DFT (r2SCAN) predicts that an O atom (neighbours Ga at 1.87 Å (which has 4 O), Ga at 1.88 Å (4 O), Zn at 2.01 Å (3 O); 2.83 Å from the defect) at an O vacancy (charge +1; the missing O was bonded to 1 In and 3 Zn; nearest metals In at 1.6 Å, Zn at 1.9 Å, Zn at 2.3 Å, Zn at 2.4 Å and Ga at 3.6 Å) in amorphous InGaZnO4 (cooled at 270 K/ps) (remark: not checked against measurements; a learned potential made the glass; this form is never the stable one in HSE06) has an oxygen-17 isotropic hyperfine coupling (HFC) of -39.7 MHz, a smallest-magnitude principal value of the ¹⁷O hyperfine tensor of -27.2 MHz, an intermediate-magnitude principal value of the ¹⁷O hyperfine tensor of -27.2 MHz and a ¹⁷O HFC tensor principal value of greatest magnitude of -64.8 MHz.